LiPSe2 [#9], V_Se (q = 0) defect (2-fold site), +2.4% biaxial epitaxial strain on (100) (ordered-phase indexing), 32-atom simulation cell | PBE | mean outward shift of the defect site's first shell of neighbours -0.607 Å | largest shift of a host atom 1.377 Å